According to EAM (force field), Mo2W (space group Fmmm) (-2% biaxial strain in the (100) plane) has a volume per atom of 15 A^3/atom.
According to PBE0@PBE, Au2GeS3 (space group Cc) has a computed band-gap energy of 1.4 eV.